MoTaSiC3 (P3m1) by PET-OMat-S (machine-learned potential) → bulk elastic modulus 199 GPa